DFT results

amorphous InGaZnO4 (cooled at 270 K/ps), O atom (bonded to 2 In and 1 Ga; 3.64 Å from the defect) at an O vacancy (charge +2; the missing O was bonded to 2 In and 1 Ga; nearest metals Ga at 2.1 Å, In at 2.4 Å, In at 2.8 Å, Ga at 3.5 Å and In at 3.8 Å)
functional: LAK on r²SCAN geometries
remark: such values missed their lab check; a learned potential made the glass; includes a lasting rearrangement of the glass
quadrupole coupling C_Q of ¹⁷O: 4.55 MHz